DFT results

Compound; Space group; System; Functional; Remark; Result
GeSb2Se2Te2; No. 160; neutral Ge-on-Sb antisite defect (next to 3 Sb and 3 Te), 28 atoms/cell; rev-vdW-DF2; -; "mean radial shift ⟨Δr⟩ of the defect's first neighbours (negative if inward) -0.105 Å; maximum host-atom displacement Δr_max 0.276 Å"
Li2Ga; Cmcm; Ge substituting for Ga, 1 in 12; GGA-PBEsol; -; "unit cell dimension a 4.478 Å; lattice parameter b 9.491 Å; lattice parameter c 4.302 Å; mean distance between the dopant and its 14 nearest neighbours 2.872 Å; relative variation of the volume per atom -0.478 %"
rock-salt MgS(001) surface; No. 225; 7.8 Å thick layer; GGA-PBEsol; -; surface energy γ 0.51 J/m^2
In4Ga3PAs6; R3m; -; SevenNet-0 (machine-learned potential); -; "elastic modulus C44 18.78 GPa; Hill-averaged Poisson ratio 0.311; HV (empirical estimate) 3.221 GPa"
HfSnS3Se; P3m1; neutral Se-on-Sn antisite, 24-atom cell; GGA-PBEsol; -; "theoretical widest gap in the density of states around EF 0.584 eV; theoretical energy gap between occupied and unoccupied states 0.584 eV"
ZrSnS2Se2; P3m1; -; HSE; -; "theoretical widest gap in the density of states around EF 1.175 eV; theoretical energy gap between occupied and unoccupied states 1.175 eV"
GaAl2As3; I-4m2; (100) surface, 8.0 Å film; GGA-PBEsol; -; E_vac − E_CBM 4.25 eV
Ga4N2PAs; No. 156; neutral N vacancy (site 2 of 2), 32-atom supercell, referenced to the pure elements; GGA-PBEsol; doubtful: it includes the strain energy of another functional's geometry; defect formation enthalpy ΔHf 2.00 eV
CdNa2Cl4(010) surface; No. 55; 5.9 Å thick layer; GGA-PBE; -; ionization potential 7.01 eV
TiHfSi2O8; No. 119; N-on-O substitution (site 2 of 2), 1 in every 24 substituted; GGA-PBE; -; "theoretical widest gap in the density of states around EF 1.153 eV; theoretical energy gap between occupied and unoccupied states 0.671 eV"
TiSn2S6; C2/m; sheet, 2 layers; DFT-LDA; -; ionization potential 6.53 eV
AuH4CoO4; P-1; sheet, 1 layer; rVV10; doubtful: the cells may differ in a second way, such as a distortion that only some of them made, so their differences needn't come from the stated change; "unit cell dimension a 2.907 Å; lattice parameter b 6.893 Å"
Janus SnSSe; -; nanosheet, layer count 3; r²SCAN+D3(BJ); -; theoretical lowest direct band-gap energy E_dir 1.315 eV
Li2Se; No. 71; neutral F in an interstitial position, biaxially strained by +0.5% in the (110) plane, supercell of 24 atoms, lithium-rich; SevenNet-l3i5 (machine-learned potential); -; defect formation enthalpy ΔHf -2.60 eV
antifluorite PbMg2; -; -; LDA (VWN); -; density of states within about 0.2 eV of the Fermi energy 0.111 states/eV per atom
Al2LaRbAs2; No. 6; -; r²SCAN+D3(BJ); -; "theoretical widest gap in the density of states around EF 0.320 eV; theoretical energy gap between occupied and unoccupied states 0.320 eV"